| Crystal | Symmetry | Method | Arithmetic mean of the Voigt and Reuss shear moduli [GPa] | Young's modulus E in the Hill approximation [GPa] | ω_max(Γ) of the simulation cell [cm^-1] | Energy relative to the composition-weighted average of TaVNi₆ and NbVNi₆ in their Pmm2 forms [meV atom⁻¹] | VRH Poisson's ratio | Polycrystalline longitudinal elastic wave velocity vl [km/s] |
|---|---|---|---|---|---|---|---|---|
| ordered Ta₀.₅Nb₀.₅VNi₆ | Fmm2, No. 42 | MACE-MPA-0 (machine-learned potential) | 85.23 | 225.0 | 266.1 | -0.413 | 0.320 | 5.838 |